DFT results

According to RPBE//rev-vdW-DF2, the reaction Al(N(CH3)2)(acac)* → Al(acac)* + N(CH3)2* on Al-terminated Ni2Al3(10-11) (acac: acetylacetonate) (remark: this method puts whole depositions too far uphill) has a reaction energy (each species adsorbed separately) of 0.03 eV. At the optB88-vdW//rev-vdW-DF2 level, AlCl3F* → AlCl2F* + Cl* on D0₂₃-ZrAl3(110), Al-terminated (remark: this method puts whole depositions too far uphill) shows a reaction energy (each species adsorbed separately) of -0.45 eV. At the optB88-vdW//rev-vdW-DF2 level, the step Al(CH3)* + H* ⟶ CH4* + Al* on the mixed Al/Ru-terminated RuAl(110) slab (remark: this method puts whole depositions too far uphill) shows a reaction energy (each species adsorbed separately) of 0.47 eV. According to optB88-vdW//rev-vdW-DF2, adsorbed CH2C(CH)NH2 → adsorbed CH2C(CH)NH + adsorbed H on θ-CuAl2(101) with Al/Cu termination (remark: not checked against measurements; the surface itself rearranges; a pose that displaces a surface atom is lower) has a reaction energy (each species adsorbed separately) of -0.06 eV. According to rev-vdW-DF2, the reaction Si2H6* → 2 SiH3* on Si-terminated PtSi(011) (axes b < a < c) precovered with 6.3 Cl per nm² (1.58 nm² cell) (remark: not checked against measurements; the surface itself rearranges) has a reaction energy (each species adsorbed separately) of -0.41 eV. At the RPBE//rev-vdW-DF2 level, Si2H6* → 2 SiH3* at the Si-terminated NiSi2(111) surface covered beforehand by 5.2 CH2CHCH2 per square nanometre (1.15 nm² cell) (remark: not checked against measurements; the surface itself rearranges; the layer rearranges into a lower form than its reference; the layer has a lower arrangement that the search missed; the search may have missed a lower arrangement of the layer) shows a reaction energy (each species adsorbed separately) of 1.08 eV. At the RPBE//rev-vdW-DF2 level, the conversion of adsorbed Al(C2H5)3 and adsorbed NiCl2 into adsorbed Al(C2H5)3Cl and adsorbed NiCl on Al-terminated NiAl(100) (remark: this method puts whole depositions too far uphill) shows a reaction energy (each species adsorbed separately) of -0.27 eV. According to PBE0-D3(BJ) on r2SCAN+rVV10 geometries, the reaction La-O + NH3 → La-NH2 + H-O of one molecule with one La-O bond in amorphous La2O3 (at one 2.55 Å bond picked for a low transition state, with the attacked La bonded to 6 O, and the leaving O to 4 La at angles of 89°, 94° and 122° to the bond) (remark: the same calculation in r2SCAN+rVV10 missed its lab check on reaction energies; a learned potential made the glass; other bonds change too; the search is unsure in glasses with a metal; the attacked bond doesn't fully break) has a reaction energy (from the free gas and the empty glass, negative if favourable) of -0.47 eV. According to r2SCAN+rVV10//rev-vdW-DF2, *HCHO → *HCO + *H on Mo(110) predosed with iodine to 6.2 atoms nm⁻² (1.12 nm² cell) (remark: not checked against measurements) has a reaction energy (each species adsorbed separately) of -0.72 eV. At the r2SCAN+rVV10 level, the etch step *OH + *OH → *O + H2O(g) (H2O forming from OH and a neighbouring OH; once the site has reacted with 2 HF) on pristine (1-102) facet of α-Al2O3 (1.22 nm² cell) (remark: not checked against measurements; other bonds change too; the initial surface may have a lower form) shows a reaction energy (to the separated products, at the best site found) of 2.28 eV. At the r2SCAN+rVV10//rev-vdW-DF2 level, the reaction CoCp(CO)* → Co(CO)* + (Cp)* on Co/Si-terminated CoSi2(110) (remark: this method puts whole depositions too far uphill) shows a reaction energy (each species adsorbed separately) of -0.83 eV. At the rev-vdW-DF2 level, the reaction SiH3CH3* → SiH2CH3* + H* on Si-terminated tetragonal MoSi2(112) precovered with 3.6 (Cp) per nm² (1.65 nm² cell) (remark: not checked against measurements; the layer rearranges into a higher form than its reference, and a lower one may exist; the search may have missed a lower arrangement of the layer) shows a reaction energy (each species adsorbed separately) of 0.00 eV. At the rev-vdW-DF2 on r2SCAN+rVV10 geometries level, the reaction Zr-O + H2S → Zr-SH + H-O of one molecule with one Zr-O bond in amorphous ZrO2 (at one 1.96 Å bond picked for a low product, with the attacked Zr bonded to 6 O, and the leaving O to 2 Zr at an angle of 146° to the bond) (remark: the same calculation in r2SCAN+rVV10 missed its lab check on reaction energies; a learned potential made the glass; other bonds change too; the search is unsure in glasses with a metal) shows a reaction energy (from the free gas and the empty glass, negative if favourable) of 0.37 eV. At the optB88-vdW//rev-vdW-DF2 level, the reaction CHCHCCHCC* → CCHCC* + C2H2* on Ir(100) (remark: not checked against measurements) shows a reaction energy (each species adsorbed separately) of 0.06 eV. At the ωB97M-V//r2SCAN+rVV10 level, the etch step (*C)2(*CH)CH + H(g) → (*C)2CH2 + *CH• (H• breaking the C-C dimer bond) on dimerized diamond(100)-(2×1) surface with a full monolayer of H, one per dimer atom (1.01 nm² cell) (remark: not checked against measurements) shows a reaction energy (from the separated reactants to the product) of -0.60 eV. At the optB88-vdW//rev-vdW-DF2 level, the reaction CF2C(O)CC(CF3)O* → CF2C(O)CC(CF2)O* + F* on Al/Cu-terminated η2-CuAl(001) (axes b < c < a) (remark: not checked against measurements) shows a reaction energy (each species adsorbed separately) of -1.39 eV. According to RPBE//rev-vdW-DF2, the surface step PtF6* + B* → PtF5* + BF* on the (111) face of platinum (remark: this method puts whole depositions too far uphill) has a reaction energy (each species adsorbed separately) of -2.82 eV. According to rev-vdW-DF2//r2SCAN+rVV10, the reaction O-H* + Ga(acac)3 → O-Ga(acac)2* + Hacac (first ligand exchange) on hydroxyl-covered β-Ga2O3(010) surface bearing 5.8 terminal and 5.8 bridging OH groups nm⁻² (1.37 nm² cell) (remark: not checked against measurements) has a reaction energy (from the separated reactants to the separated products) of 0.01 eV, a reaction energy (from the separated reactants to the separated products, at the best site found) of -0.75 eV, a reaction energy (from the separated reactants to the adsorbed products, before desorption) of -0.84 eV and a desorption energy of the gaseous product of 0.85 eV. According to RPBE//rev-vdW-DF2, the reaction cyclo[C(CH3)(CHC(CH3)(O))OSi]* → SiOC(CH3)(CHC(CH3)(O))* on Rh(100) (remark: not checked against measurements) has a reaction energy (each species adsorbed separately) of 0.29 eV. At the optB88-vdW//rev-vdW-DF2 level, the reaction Si2Cl6* → 2 SiCl3* on Sc/Si-terminated ScSi(010) (axes c < a < b) (remark: not checked against measurements) shows a reaction energy (each species adsorbed separately) of -0.86 eV. According to HSE06-D3(BJ)//r2SCAN+rVV10, the etch step (*N)2(*NH)Si(OH) + H2O(g) + H2O(g) → (*N)2Si(OH)2···*NH2 + H2O(g) (H2O adding across the Si-N back bond (to *NH), with a second H2O as the proton's relay) on amorphous Si3N4 with 4.3 NH2 and 4.3 NH per nm² (at the Si that starts bonded to O at 1.64, N at 1.71, N at 1.79 and N at 1.86 Å, 1.16 nm² cell) (remark: not checked against measurements; its edge-sharing tetrahedra may be unusually reactive; one patch of a glass that a learned potential made; one site of one small amorphous model; other bonds change too; the surface is metastable, as it has a lower form) has a reaction energy (from the separated reactants to the separated products) of -2.36 eV, a reaction energy (from the separated reactants to the adsorbed products, before desorption) of -3.03 eV and a desorption energy of the gaseous product of 0.67 eV. At the optB88-vdW//rev-vdW-DF2 level, the reaction SiF* + H* → HF* + Si* on Si-terminated ZrSi2(021) (axes c < a < b) (remark: not checked against measurements) shows a reaction energy (each species adsorbed separately) of 1.59 eV. According to rev-vdW-DF2//r2SCAN+rVV10, the etch step *Ir + *OH + HF(g) → *Ir-F + H2O(g) (HF turning OH into H2O; once the site has reacted with 1 HF) on bare IrO2(110) (1.20 nm² cell) (remark: not checked against measurements; other bonds change too) has a reaction energy (from the separated reactants to the adsorbed products, before desorption) of -0.98 eV. At the r2SCAN+rVV10//rev-vdW-DF2 level, CH3CH2I* → CH3CHI* + H* on Ru(0001) at a DMBD precoverage of 1.3 nm⁻² (1.59 nm² cell, dmbd: 2,3-dimethylbutadiene) (remark: not checked against measurements) shows a reaction energy (each species adsorbed separately) of 1.50 eV. According to optB88-vdW//rev-vdW-DF2, the reaction Ta((CH3)3CN)(N(CH3)2)2(NH2)* → Ta((CH3)3CN)(N(CH3)2)(NH2)* + N(CH3)2* on N-terminated ε-TaN(10-11) (remark: this method puts whole depositions too far uphill) has a reaction energy (each species adsorbed separately) of -0.92 eV. According to r2SCAN on r2SCAN+rVV10 geometries, the reaction Al-O + H2O → Al-OH + H-O of one molecule with one Al-O bond in LaAlO3 with an amorphous structure (at one 1.78 Å bond picked as typical, with the attacked Al bonded to 4 O, and the leaving O to 2 Al and 1 La at angles of 114° and 122° to the bond) (remark: the same calculation in r2SCAN+rVV10 missed its lab check on reaction energies; a learned potential made the glass; other bonds change too; the search is unsure in glasses with a metal) has a reaction energy (from the free gas and the empty glass, negative if favourable) of 0.19 eV. According to r2SCAN on r2SCAN+rVV10 geometries, the reaction B-C + HBr → B-Br + H-C of one molecule with one B-C bond in amorphous SiBCN with 8% H (modelled as Si28B24N54C8H10) (at one 1.55 Å bond picked as typical, with the attacked B bonded to 2 N and 1 C, and the leaving C to 2 B and 2 Si at angles of 99°, 111° and 118° to the bond) (remark: the same calculation in r2SCAN+rVV10 missed its lab check on reaction energies; the glass is a bond-switching model; this glass's gap and easiest reactions may be those of defects; the molecule splits at another bond first) has a reaction energy (from the free gas and the empty glass, negative if favourable) of 1.20 eV. According to RPBE//rev-vdW-DF2, the Ir(PF3)* → Ir* + PF3* step on an IrSi(011) surface (b < a < c) terminated by Si and precovered with 16.5 Si atoms per nm² (1.57 nm² cell) (remark: this method puts whole depositions too far uphill; the surface itself rearranges; the layer rearranges into a higher form than its reference, and a lower one may exist) has a reaction energy (each species adsorbed separately) of 1.01 eV. According to rev-vdW-DF2 on r2SCAN+rVV10 geometries, the reaction P-O + HBr → P-Br + H-O of one molecule with one P-O bond in Si32P4O74 supercell representing PSG with Si/P = 8 (at one 1.54 Å bond picked as typical, with the attacked P bonded to 4 O, and the leaving O to 1 P and 1 Si at an angle of 157° to the bond) (remark: the same calculation in r2SCAN+rVV10 missed its lab check on reaction energies; the glass is a bond-switching model) has a reaction energy (from the free gas and the empty glass, negative if favourable) of 0.90 eV. At the optB88-vdW//rev-vdW-DF2 level, the decomposition of adsorbed SiF4 to adsorbed SiF3 and adsorbed F on silicon-terminated Mo3Si(110) with 14.8 preadsorbed silicon atoms per square nanometer (1.35 nm² cell) (remark: not checked against measurements; the surface itself rearranges; the layer rearranges into a higher form than its reference, and a lower one may exist; an adsorbed state may be short-lived; the layer has a lower arrangement that the search missed) shows a reaction energy (each species adsorbed separately) of -0.96 eV. According to rev-vdW-DF2//r2SCAN+rVV10, the reaction O-Y(C5H5)2* + H2O → O-Y(C5H5)(OH)* + CpH (co-reactant's ligand exchange; following O-H* + YCp3 → O-Y(C5H5)2* + CpH; the grafted Y is bonded to one O and one OH of the surface) on α-cristobalite SiO2(101) surface with 4.9 single silanol groups/nm² (1.63 nm² cell) (remark: not checked against measurements) has a reaction energy (from the separated reactants to the separated products) of 0.73 eV, a reaction energy (from the separated reactants to the separated products, at the best site found) of -0.10 eV, a reaction energy (from the separated reactants to the adsorbed products, before desorption) of -0.32 eV and a desorption energy of the gaseous product of 1.05 eV. According to r2SCAN+rVV10//rev-vdW-DF2, the TiSi2(131) surface step TiF3(ad) → TiF2(ad) + F(ad) (Strukturbericht C54, Si/Ti-terminated, cell edges a < b < c) (remark: this method puts whole depositions too far uphill) has a reaction energy (each species adsorbed separately) of 0.02 eV.